Computed values

formula & space group & case & functional & remark & result \\
\hline
Rh2IrTe6 & C2/m & 193Ir Mössbauer spectrum & DFT (r2SCAN) & - & quadrupolar splitting for Ir 1.37 mm/s; electric field gradient (EFG) V$_{zz}$ at iridium nuclei 8.73 ×10²¹ V/m²; asymmetry parameter of the electric field gradient at Ir 0.35 \\
Y$_{2}$Ni$_{4}$IrGa$_{3}$ & P-4m2, no. 115 & - & DFT (r2SCAN) & - & electric field gradient (EFG) V$_{zz}$ at iridium nuclei -10.6 ×10²¹ V/m²; asymmetry parameter of the electric field gradient at Ir 0.00; absolute value of eQV_zz/h at the iridium nucleus 209 MHz; highest NQR transition frequency for Ir 105 MHz \\
SrCuAs & P6$_{3}$/mmc, no. 194 & CB electrons & r2SCAN + spin-orbit coupling & The undoped crystal's own electrons and holes change the coefficient by 10 μV/K or more up to 10¹⁹ per cm³ at 300 K, up to 10²⁰ at 600 K and up to 10²⁰ at 900 K, and the second set's often at heavier doping and lower temperature too. Those values, of which some even have their sign reversed, hang on the gap, and on giving electrons and holes the same relaxation time. r2SCAN usually makes a gap too narrow. HSE06 gives these bands a gap of 0.49 eV & thermopower at 600 K for a doping level of 1e+19 cm⁻³ 19 μV/K \\
Au$_{2}$GaSn$_{8}$ & C2/m, no. 12 & 197Au Mössbauer spectroscopy & DFT (r2SCAN) & - & quadrupolar splitting for Au 0.83 mm/s; electric field gradient (EFG) V$_{zz}$ at gold nuclei 6.84 ×10²¹ V/m²; asymmetry parameter of the electric field gradient at Au 0.98 \\
BaIrGe & P4/nmm, no. 129 & - & r2SCAN+rVV10 & - & magnetization M 0.00 μB per atom \\
Sr$_{4}$Ca$_{3}$Ag$_{2}$ & C2/m, no. 12 & - & DFT (r2SCAN) & - & Sr 4d PDOS at E$_{F}$ (states/eV/Sr atom) 0.57; Ca 3d PDOS at E$_{F}$ (states/eV/Ca atom) 0.39; Ag 4d PDOS at E$_{F}$ (states/eV/Ag atom) 0.017 \\
LaNiPtGa$_{2}$ & P4/nmm, no. 129 & - & DFT (r2SCAN) & - & electric field gradient (EFG) V$_{zz}$ at platinum nuclei -2.64 ×10²¹ V/m²; asymmetry parameter of the electric field gradient at Pt 0.00 \\
V$_{8}$Cr$_{2}$Mn & C2/m, no. 12 & - & r2SCAN + spin-orbit coupling & - & m$_{orb}$(Mn) for M ∥ b 0.007 μB; m$_{orb}$(Mn) for M ∥ [403] 0.009 μB \\